First-principles data

r2SCAN + dilute-defect thermodynamics gives a W vacancy defect (VW) in tetragonal WSi2 (#139) (remark: this method missed its lab check on diffusion in compounds; may not be converged with the cell's size) an apparent activation energy of defect formation at 300 °C in the perfectly stoichiometric compound of 2.01 eV, an effective defect formation energy E_f,eff from the local Arrhenius slope of concentration at 300 °C, off-stoichiometric with 0.2 at.% excess Si of 0.00 eV and an effective defect formation energy E_f,eff from the local Arrhenius slope of concentration at 300 °C, off-stoichiometric with 0.2 at.% excess W of 5.50 eV.